Simulation summary

r²SCAN+rVV10 run on (110) CuCl, ligand transfer Cl* + SiI(CH3)3 → I* + SiCl(CH3)3, which hands I to a top Cu atom (originally bonded to 3 Cl), 1.60 nm^2 surface supercell (remark: the whole slab distorted, so it may not be the real surface) finished: Bader charge on the reacting Cu atom in the transition state = 0.55 e, Bader charge on the reacting Cl atom in the transition state = -0.64 e, Bader charge on the reacting Si atom in the transition state = 2.69 e, Bader charge on the reacting I atom in the transition state = -0.38 e